DFT results

Interstitial Na in wurtzite GaN (space group P63mc) (charge +1) was studied in HSE06 hybrid DFT, where its on-site spring constant k_min of sodium in the most compliant direction equals 12.0 eV/Å², its intermediate principal on-site spring constant k_mid of sodium equals 17.7 eV/Å² and its on-site force constant of Na along the stiffest direction equals 17.7 eV/Å².